DFT-LDA predicts that Ca₆SrBaSe₈ (Imm2, #44) (remark: doubtful: it includes the strain energy of another functional's geometry) has an E_mix (ref. BaCa₃Se₄ and SrCa₃Se₄, both Imma) of 4.798 meV atom⁻¹.